MACE-MPA-0 (machine-learned potential) predicts that Cd2Be3S5 [I-4m2, no. 119] has a formation energy of -0.81 eV/atom.